DFT results

Q: What does r2SCAN+rVV10 give for Nd$_2$Rb$_3$S$_6$Tb [#12]?
A: The mean Bader basin volume (Rb) is 27.6 Å³, the mean Bader basin volume (Nd) is 19.3 Å³, the mean Bader basin volume (Tb) is 16.5 Å³ and the mean Bader basin volume (S) is 33.8 Å³.

Q: What does r²SCAN give for AtKO$_8$S$_2$ [#12]?
A: The mean Bader basin volume (K) is 19.8 Å³, the mean Bader basin volume (S) is 3.7 Å³, the mean Bader basin volume (At) is 28.2 Å³ and the mean Bader basin volume (O) is 17.0 Å³.

Q: What does r²SCAN give for NNi$_6$Pd$_2$ [#225]?
A: The mean Bader basin volume (Ni) is 10.2 Å³, the mean Bader basin volume (Pd) is 15.4 Å³ and the mean Bader basin volume (N) is 7.7 Å³.

Task: estimate the r²SCAN result for Sc3Mg2In [P4/mmm].
Answer: mean Bader basin volume (Sc) 16.4 Å³, mean Bader basin volume (Mg) 25.6 Å³ and mean Bader basin volume (In) 36.7 Å³

Q: What does r²SCAN give for CrSe$_3$V [#148]?
A: The mean Bader basin volume (Cr) is 10.8 Å³, the mean Bader basin volume (V) is 10.6 Å³ and the mean Bader basin volume (Se) is 26.5 Å³.

Q: What does r²SCAN give for AlNiSc$_4$ [#216]?
A: The mean Bader basin volume (Sc) is 14.7 Å³, the mean Bader basin volume (Ni) is 29.9 Å³ and the mean Bader basin volume (Al) is 30.0 Å³.

Task: estimate the r²SCAN result for MoTi$_2$ [#12].
Answer: mean Bader basin volume (Ti) 12.7 Å³ and mean Bader basin volume (Mo) 23.8 Å³

Task: estimate the r²SCAN result for Ag$_2$AuMg$_8$ [#12].
Answer: mean Bader basin volume (Mg) 8.2 Å³, mean Bader basin volume (Ag) 50.6 Å³ and mean Bader basin volume (Au) 53.3 Å³

Q: What does r²SCAN give for GeLuRh [#62]?
A: The mean Bader basin volume (Lu) is 14.3 Å³, the mean Bader basin volume (Rh) is 20.7 Å³ and the mean Bader basin volume (Ge) is 18.3 Å³.

Q: What does r²SCAN give for Ga$_{16}$Mg$_{13}$ [#217]?
A: The mean Bader basin volume (Mg) is 7.6 Å³ and the mean Bader basin volume (Ga) is 28.1 Å³.

Q: What does r²SCAN give for Sc5RuPt4 [P4/mmm]?
A: The mean Bader basin volume (Sc) is 10.0 Å³, the mean Bader basin volume (Ru) is 23.2 Å³ and the mean Bader basin volume (Pt) is 25.1 Å³.

Q: What does r²SCAN give for ordered Hf$_{0.5}$Zr$_{0.5}$ [#187]?
A: The mean Bader basin volume (Hf) is 24.4 Å³ and the mean Bader basin volume (Zr) is 21.2 Å³.

Q: What does r2SCAN+rVV10 give for C12H12CdI2N2 [C2/c]?
A: The mean Bader basin volume (N) is 13.7 Å³, the mean Bader basin volume (H) is 6.9 Å³, the mean Bader basin volume (Cd) is 17.9 Å³, the mean Bader basin volume (C) is 9.8 Å³ and the mean Bader basin volume (I) is 49.6 Å³.

Q: What does r2SCAN+rVV10 give for In$_3$Sc$_3$Se$_8$Zr [#166]?
A: The mean Bader basin volume (Sc) is 10.8 Å³, the mean Bader basin volume (In) is 27.2 Å³, the mean Bader basin volume (Zr) is 13.5 Å³ and the mean Bader basin volume (Se) is 32.5 Å³.

Task: estimate the r²SCAN result for NbPt$_4$V [#47].
Answer: mean Bader basin volume (Nb) 12.1 Å³, mean Bader basin volume (V) 9.7 Å³ and mean Bader basin volume (Pt) 17.4 Å³

Q: What does r2SCAN+U give for F$_4$Mn$_3$O$_2$ [#14]?
A: The mean Bader basin volume (Mn) is 8.7 Å³, the mean Bader basin volume (O) is 13.7 Å³ and the mean Bader basin volume (F) is 12.6 Å³.

Q: What does r2SCAN+U give for BiCoFeO$_5$ [#55]?
A: The mean Bader basin volume (Bi) is 15.3 Å³, the mean Bader basin volume (Co) is 7.0 Å³, the mean Bader basin volume (Fe) is 8.5 Å³ and the mean Bader basin volume (O) is 11.7 Å³.

Task: estimate the r2SCAN+rVV10 result for AsLa$_3$OP [#11].
Answer: mean Bader basin volume (La) 25.4 Å³, mean Bader basin volume (As) 39.1 Å³, mean Bader basin volume (P) 33.7 Å³ and mean Bader basin volume (O) 13.8 Å³

Q: What does r²SCAN give for PtRhZn$_2$ [#225]?
A: The mean Bader basin volume (Rh) is 15.9 Å³, the mean Bader basin volume (Pt) is 18.5 Å³ and the mean Bader basin volume (Zn) is 10.1 Å³.

Q: What does r²SCAN give for CrFe$_3$Mo$_2$ [#166]?
A: The mean Bader basin volume (Mo) is 15.6 Å³, the mean Bader basin volume (Cr) is 10.8 Å³ and the mean Bader basin volume (Fe) is 11.7 Å³.

Q: What does r2SCAN+U+rVV10 give for Tl4MnI7 [P21/m]?
A: The mean Bader basin volume (Tl) is 31.5 Å³, the mean Bader basin volume (Mn) is 16.4 Å³ and the mean Bader basin volume (I) is 49.2 Å³.

Q: What does r²SCAN give for Zr8FeIr3 [C222]?
A: The mean Bader basin volume (Zr) is 17.6 Å³, the mean Bader basin volume (Fe) is 20.3 Å³ and the mean Bader basin volume (Ir) is 26.7 Å³.

Task: estimate the r2SCAN+U result for AlFeKMg$_2$O$_{12}$Si$_3$ [#1].
Answer: mean Bader basin volume (K) 20.6 Å³, mean Bader basin volume (Mg) 4.6 Å³, mean Bader basin volume (Fe) 7.0 Å³, mean Bader basin volume (Al) 3.4 Å³, mean Bader basin volume (Si) 2.8 Å³ and mean Bader basin volume (O) 16.2 Å³

Task: estimate the r²SCAN result for NNb$_3$O$_7$Sr [#8].
Answer: mean Bader basin volume (Sr) 19.1 Å³, mean Bader basin volume (Nb) 9.7 Å³, mean Bader basin volume (O) 15.4 Å³ and mean Bader basin volume (N) 15.0 Å³

Task: estimate the r2SCAN+rVV10 result for C$_{13}$H$_{10}$Cl$_2$O$_3$S [#2].
Answer: mean Bader basin volume (C) 10.3 Å³, mean Bader basin volume (H) 6.4 Å³, mean Bader basin volume (O) 17.1 Å³, mean Bader basin volume (S) 5.8 Å³ and mean Bader basin volume (Cl) 29.9 Å³

Q: What does r²SCAN give for Co$_3$Hf$_2$Si$_4$ [#64]?
A: The mean Bader basin volume (Hf) is 12.7 Å³, the mean Bader basin volume (Co) is 12.7 Å³ and the mean Bader basin volume (Si) is 13.4 Å³.

Task: estimate the r2SCAN+rVV10 result for C4H5DyN2O7S [P21/c].
Answer: mean Bader basin volume (Dy) 13.0 Å³, mean Bader basin volume (C) 7.8 Å³, mean Bader basin volume (O) 15.6 Å³, mean Bader basin volume (N) 13.7 Å³, mean Bader basin volume (H) 3.4 Å³ and mean Bader basin volume (S) 3.5 Å³

Q: What does r2SCAN+rVV10 give for inverse perovskite InLa$_3$N?
A: The mean Bader basin volume (La) is 25.1 Å³, the mean Bader basin volume (In) is 43.8 Å³ and the mean Bader basin volume (N) is 15.0 Å³.

Task: estimate the r²SCAN result for YScNi [P21/m].
Answer: mean Bader basin volume (Y) 18.3 Å³, mean Bader basin volume (Sc) 13.7 Å³ and mean Bader basin volume (Ni) 31.5 Å³

Q: What does r²SCAN give for BGeLaRh$_3$ [#63]?
A: The mean Bader basin volume (La) is 21.2 Å³, the mean Bader basin volume (Rh) is 19.3 Å³, the mean Bader basin volume (Ge) is 16.1 Å³ and the mean Bader basin volume (B) is 7.2 Å³.

Task: estimate the r2SCAN+rVV10 result for As$_4$Mg$_2$Sr$_3$ [#12].
Answer: mean Bader basin volume (Sr) 20.0 Å³, mean Bader basin volume (Mg) 6.9 Å³ and mean Bader basin volume (As) 40.6 Å³

Q: What does r²SCAN give for Ba$_2$O$_7$V$_2$ [#2]?
A: The mean Bader basin volume (Ba) is 24.1 Å³, the mean Bader basin volume (V) is 7.4 Å³ and the mean Bader basin volume (O) is 16.3 Å³.